DFT results

According to HSE12s, TiPtAg [P4/nmm] has a mean density of states in a window of roughly ±0.2 eV centred on EF of 0.323 states/eV per atom.

At the PBEsol level, tetragonal AlBaCa2 [P4/mmm] (with the lattice vectors of BaCa2Mg) shows a c-axis resistivity scaling figure of merit (ρ0λ) of 16.28 10⁻¹⁶ Ω m².

At the r2SCAN level, MnCo [Pm-3m] (+2.4% biaxial strain in the (110) plane) shows a lowest zone-center optical phonon frequency (negative if imaginary) of 246.8 cm^-1.

At the HSE06 level, tetragonal Ba4ISbTe2 [I4/mmm] shows a volumetric mass density of 4.914 g/cc, a nearest-neighbor distance averaged over all atoms of 3.467 Å, an a-axis length of 7.059 Å, a c of 14.29 Å and a mean I-site bond distance (CN = 6) of 3.615 Å.

According to MS-PBEl, tetragonal Ba2CdO6W [I4/m] (remark: doubtful) has a directionally averaged hole effective mass (harmonic mean) of 1.031 m0.

According to HSE06, trigonal AgH6InRu [P312] (remark: doubtful: the cell is unstable against strain in DFT) has a C11 of 151.4 GPa, a C12 of 92.20 GPa, a C13 of 26.21 GPa, a C33 of 71.76 GPa and a C44 of -6.92 GPa.

At the PET-OMat-S (machine-learned potential) level, tetragonal Cu3Mo3Rh2 [P-4m2] shows a bulk elastic modulus of 206 GPa.

At the WC level, tetragonal BaKSb [P4/nmm] shows a calculated lowest direct bandgap of 0.762 eV.